DFT results

According to LAK, tetragonal Ta4N5 (space group I4/m) has a mean density of states in a window of roughly ±0.2 eV centred on E_F of 0.160 states/eV per atom.